Calculated properties

cesium magnesium thallium fluoride (CsMgTlF4) (I4mm) was studied in evGW0@r2SCAN, where its calculated band gap equals 7.22 eV.